{"compound": "monoclinic C8H8Br2", "space_group": "P2_1/c", "method": "r2SCAN+rVV10", "formation enthalpy [eV/atom]": -0.06}
{"compound": "cubic Cs2RbIrO6", "space_group": "Fm-3m", "method": "r²SCAN", "formation enthalpy [eV/atom]": -1.12}
{"compound": "tetragonal Sr2Ag4Sb3As", "space_group": "P-4m2", "method": "r2SCAN+rVV10", "formation enthalpy [eV/atom]": -0.48}
{"compound": "orthorhombic La3Zn4Ga4", "space_group": "Immm", "method": "r²SCAN", "formation enthalpy [eV/atom]": -0.60}
{"compound": "tetragonal YTaCo2", "space_group": "P4/mmm", "method": "r²SCAN", "formation enthalpy [eV/atom]": -0.14}
{"compound": "La5GeS4", "space_group": "I4/m", "method": "r2SCAN+rVV10", "formation enthalpy [eV/atom]": -2.21}
{"compound": "triclinic BaIn(BF4)F2", "space_group": "P1", "method": "r²SCAN", "formation enthalpy [eV/atom]": -3.22}
{"compound": "tetragonal Y3Ru2Ga", "space_group": "P4/mmm", "method": "r²SCAN", "formation enthalpy [eV/atom]": -0.46}
{"compound": "rhombohedral Ba4Ag2In", "space_group": "R-3m", "method": "r²SCAN", "formation enthalpy [eV/atom]": -0.29}
{"compound": "monoclinic Pd8SnGe2", "space_group": "C2/m", "method": "r²SCAN", "formation enthalpy [eV/atom]": -0.46}
{"compound": "monoclinic CsK3Zn2Sn2", "space_group": "Pm", "method": "r²SCAN", "formation enthalpy [eV/atom]": -0.24}
{"compound": "KFePd3O8", "space_group": "Cm", "method": "r²SCAN", "formation enthalpy [eV/atom]": -0.93}